[r²SCAN+rVV10] SiO2(101) (α-cristobalite, 4.9 single silanols/nm²), band of the symmetric C-H stretch of CH3 bonded to Si (2 modes per cell) at the reacting site after the step O-H* + SiMe3(OEt) → O-SiMe2(OEt)* + CH4, 1.6 nm² cell (remark: the product may have lower forms): mean length of the stretching bonds = 1.094 Å, Cartesian force constant between the bond's two atoms (along the bond) = 30.1 eV/Å²